Compound; Symmetry; Functional; Remark; Result; experimental value
BiSb; R3m; HSE06+D3; -; magnetic moment per atom 0.00 μB per atom; -
Ti5CN4; R-3m; PBEsol; -; ρ(300 K) 16.0 uOhm cm; -
forsterite (Mg2SiO4); Pnma; HSE06; -; "lattice thermal conductivity κa at 300 K (Boltzmann transport, HSE06 hybrid functional) 5.60 W/m·K; κ_lat along the b axis at 300 K from the phonon Boltzmann equation in HSE06 10.66 W/m·K; c-axis lattice thermal conductivity at 300 K from the Boltzmann transport equation with HSE06 12.17 W/m·K; phonon mean free path at 50% cumulative lattice thermal conductivity at 300 K (BTE, HSE06) 25.2 nm; average isotopically pure lattice thermal conductivity at 300 K (BTE, HSE06) 9.66 W/m·K; relative contribution of four-phonon processes to the scattering of heat-carrying modes at 300 K, from the Boltzmann transport equation with HSE06 4.6 %"; thermal conductivity = 3 W/(m K) (forsterite, ceramic, 298 K), thermal conductivity = 3.3 W/(m K) (forsterite, ceramic)
Gd3YO6; R-3; HSE06; without scattering by spins; "lattice thermal conductivity κa at 300 K (Boltzmann transport, HSE06 hybrid functional) 9.86 W/m·K; κ_lat along the b axis at 300 K from the phonon Boltzmann equation in HSE06 9.86 W/m·K; c-axis lattice thermal conductivity at 300 K from the Boltzmann transport equation with HSE06 9.02 W/m·K; average isotopically pure lattice thermal conductivity at 300 K (BTE, HSE06) 9.63 W/m·K; lattice contribution to the thermal conductivity at 300 K, maximum over all directions (Boltzmann transport, HSE06) 9.86 W/m·K"; -